Calculated properties

IrGe in P63/mmc, no. 194 was studied in SCAN (remark: doubtful: it includes the strain energy of another functional's geometry), where its energy relative to the Pnma structure equals 48.31 meV/atom.
Within r2SCAN, Bi in P63/mmc (remark: doubtful: it includes the strain energy of another functional's geometry) is found to have an energy relative to the Pnma structure of 168.2 meV/atom.
BiSF in P63mc was studied in BEEF-vdW, where its energy relative to the Pnma structure equals 23.64 meV/atom.
ZrMoSi in I4/mmm, no. 139 was studied in AM05 (remark: doubtful: it includes the strain energy of another functional's geometry), where its energy relative to the Pnma structure equals 82.52 meV/atom.